With r²SCAN, we obtain for Ti4IrCu3 (space group P4mm) a heat of formation of -0.3 eV per atom.

Calculations on trigonal Zn2SeTe (space group P3m1) with MACE-MPA-0+D3(BJ) (machine-learned potential) yield a heat of formation of -0.5 eV per atom.